DFT results

Pb3Ti2SnO9 (space group P4mm) by DFT-r2SCAN → ΔHf -2.24 eV per atom
Sr5Co2MoO10 (space group I4/mmm) by PBE+U → ΔHf -2.36 eV per atom
LuAl3O6 (space group R-3) by SevenNet-l3i5+D3(BJ) (machine-learned potential) → minimum optical phonon frequency ω_min at the Γ point (imaginary modes negative) 109.5 cm-1
In2GaAlN4 (space group Pm), -1% uniaxial strain along [010] by DFT (LDA) → electron effective mass m* 0.13 m_e